DFT results

formula  functional  remark  distance to the nearest Mo atom (at its lowest site) [Å]  height above the clean surface's outermost atom (at its lowest site) [Å]  Bader charge (at its lowest site) [e]  magnitude of its Hirshfeld spin moment (at its lowest site) [μB]
a single Co adatom on Mo(110) with Mg in a quarter of its top layer  r2SCAN+rVV10  functionals disagree on its spin; the added element's arrangement is assumed  2.45  1.13  -0.50  1.98